First-principles data

formula	symmetry	case	method	result	observed
orthorhombic CoNdC<sub>2</sub>	#38	-	r²SCAN	density 7.26 g/cm³; signed distance to the hull of all other phases (positive above) 19 meV per atom; electronic density of states at the Fermi level N(E<sub>F</sub>) 0.34 per eV per atom	-
trigonal SnBeTe<sub>2</sub>	#156	-	r2SCAN+rVV10	density 5.61 g/cm³; signed distance to the hull of all other phases (positive above) 123 meV per atom; E<sub>coh</sub> 3.34 eV/atom	-
cubic AlInO<sub>2</sub>	#227	-	r²SCAN	density 4.54 g/cm³; signed distance to the hull of all other phases (positive above) 301 meV per atom; E<sub>coh</sub> 5.07 eV/atom	-
TlSe-type GaInSe<sub>2</sub>	-	spin-paired calculation	r²SCAN	density 5.51 g/cm³; E<sub>coh</sub> 3.21 eV/atom; electronic density of states at the Fermi level N(E<sub>F</sub>) 0.072 per eV per atom	-
rhombohedral BaMn<sub>2</sub>VO<sub>8</sub>As	#146	-	r2SCAN+U	density 4.76 g/cm³; signed distance to the hull of all other phases (positive above) 0 meV per atom	-
NaVO3	Cc	-	r2SCAN+rVV10	density 3.78 g/cm³; signed distance to the hull of all other phases (positive above) 37 meV per atom; E<sub>coh</sub> 5.41 eV/atom	NaVO3 (β, metamunirite, Pnma): density = 2.92 g/cm³ (calculated from unit cell, X-ray)
trigonal V<sub>5</sub>K<sub>3</sub>O<sub>14</sub>	#157	-	r2SCAN+rVV10	density 3.14 g/cm³; signed distance to the hull of all other phases (positive above) -8 meV per atom; E<sub>coh</sub> 5.63 eV/atom	-
Hg2Zn	Pnnm	-	r²SCAN	density 11.31 g/cm³; E<sub>coh</sub> 0.71 eV/atom; electronic density of states at the Fermi level N(E<sub>F</sub>) 0.265 per eV per atom	-
orthorhombic Tl<sub>2</sub>SiTe<sub>4</sub>	#62	-	r2SCAN+rVV10	density 6.75 g/cm³; signed distance to the hull of all other phases (positive above) 24 meV per atom; E<sub>coh</sub> 3.00 eV/atom	-
rhombohedral Ca<sub>4</sub>Ba<sub>3</sub>Li	#166	-	r²SCAN	density 2.47 g/cm³; E<sub>coh</sub> 1.91 eV/atom; electronic density of states at the Fermi level N(E<sub>F</sub>) 1.32 per eV per atom	-
CaAu2O6	P42/mnm	-	r²SCAN	density 7.91 g/cm³; E<sub>coh</sub> 3.38 eV/atom; electronic density of states at the Fermi level N(E<sub>F</sub>) 0.18 per eV per atom	-
orthorhombic Ni<sub>2</sub>BaF<sub>6</sub>	#62	-	r2SCAN+U	density 4.89 g/cm³; signed distance to the hull of all other phases (positive above) 32 meV per atom	-
tetragonal Ni<sub>2</sub>TiHfGe<sub>2</sub>	#115	-	r²SCAN	density 8.66 g/cm³; signed distance to the hull of all other phases (positive above) 12 meV per atom; E<sub>coh</sub> 5.45 eV/atom	-
beta-SrBr<sub>2</sub>	-	-	r²SCAN	density 4.05 g/cm³; signed distance to the hull of all other phases (positive above) 11 meV per atom; E<sub>coh</sub> 3.89 eV/atom	SrBr2 (P4/n): density = 4216 kg/m³ (297 K), cohesive energy = 271.8 kcal/mol (298 K)
rhombohedral Be<sub>2</sub>Ni	#160	-	r²SCAN	density 4.84 g/cm³; E<sub>coh</sub> 4.29 eV/atom; electronic density of states at the Fermi level N(E<sub>F</sub>) 0.416 per eV per atom	-
orthorhombic Cr<sub>3</sub>KS<sub>3</sub>	#69	-	r²SCAN	density 3.16 g/cm³; signed distance to the hull of all other phases (positive above) 115 meV per atom; E<sub>coh</sub> 3.75 eV/atom; electronic density of states at the Fermi level N(E<sub>F</sub>) 0.58 per eV per atom	-
monoclinic Bi<sub>4</sub>Au<sub>3</sub>ThLaBa	#9	-	r²SCAN	density 11.14 g/cm³; signed distance to the hull of all other phases (positive above) 0 meV per atom; E<sub>coh</sub> 3.96 eV/atom	-
orthorhombic SnNaCsF<sub>6</sub>	#60	-	r²SCAN	density 4.17 g/cm³; signed distance to the hull of all other phases (positive above) -2 meV per atom; E<sub>coh</sub> 4.12 eV/atom	-
cubic AuKGe	#198	-	r²SCAN	density 6.26 g/cm³; signed distance to the hull of all other phases (positive above) 46 meV per atom; E<sub>coh</sub> 3.01 eV/atom; electronic density of states at the Fermi level N(E<sub>F</sub>) 0.193 per eV per atom	-
tetragonal Mn<sub>19</sub>Co<sub>4</sub>Se<sub>14</sub>	#115	-	r²SCAN	density 4.97 g/cm³; signed distance to the hull of all other phases (positive above) 63 meV per atom; E<sub>coh</sub> 3.82 eV/atom; electronic density of states at the Fermi level N(E<sub>F</sub>) 0.03 per eV per atom	-
Ag2Cr3Hf4Si3O24	P1	-	r²SCAN	density 4.63 g/cm³; E<sub>coh</sub> 6.03 eV/atom	-
hexagonal Ti<sub>3</sub>SiB<sub>4</sub>	#187	-	GGA-PBEsol	density 4.42 g/cm³; signed distance to the hull of all other phases (positive above) 53 meV per atom; electronic density of states at the Fermi level N(E<sub>F</sub>) 0.23 per eV per atom	-
triclinic TiPt<sub>2</sub>CuO<sub>7</sub>	#2	-	r2SCAN+U	density 8.69 g/cm³	-
trigonal Sr<sub>2</sub>Ge<sub>3</sub>O<sub>8</sub>	#147	-	r²SCAN	density 4.62 g/cm³; E<sub>coh</sub> 5.18 eV/atom	-